[r2SCAN] InGaZnO₄ (amorphous, quench rate = 3 K/ps), O atom (bonded to 1 In and 2 Ga; 3.15 Å from the defect) at an O vacancy (charge 0; the missing O was bonded to 1 In and 2 Ga; nearest metals Ga at 1.5 Å, Ga at 1.7 Å, In at 2.4 Å, In at 3.2 Å and Ga at 3.6 Å) (remark: such values missed their lab check; a learned potential made the glass): C_Q (e²qQ/h) of ¹⁷O = 6.18 MHz, EFG tensor asymmetry = 0.15
[HSE06 on r2SCAN geometries] amorphous In-Ga-Zn oxide (In:Ga:Zn = 2:2:1), O atom (bonded to 1 In, 1 Ga and 2 Zn; 3.49 Å from the defect) at interstitial H (charge +1; as a hydroxyl; nearest metals Ga at 2.3 Å, Ga at 2.5 Å, Ga at 2.5 Å, In at 2.6 Å and Zn at 3.0 Å) (remark: such values missed their lab check; a learned potential made the glass): C_Q (e²qQ/h) of ¹⁷O = 2.80 MHz
[r2SCAN with semicore states] amorphous oxide with a metal composition of In:Ga:Zn = 5:1:6, O atom (bonded to 4 Zn at 1.91 to 2.34 Å), defect-free, quenched sample 1 (remark: such values missed their lab check; a learned potential made the glass): C_Q (e²qQ/h) of ¹⁷O = 4.57 MHz
[r2SCAN] amorphous oxide with a metal composition of In:Ga:Zn = 3:1:2, O atom (bonded to 3 In and 1 Zn; 3.39 Å from the defect) at an O vacancy (charge 0; the missing O was bonded to 1 In, 1 Ga and 2 Zn; nearest metals Ga at 1.7 Å, Zn at 1.8 Å, Zn at 1.9 Å, In at 2.6 Å and Ga at 3.3 Å) (remark: such values missed their lab check; a learned potential made the glass): C_Q (e²qQ/h) of ¹⁷O = -2.46 MHz, EFG tensor asymmetry = 0.88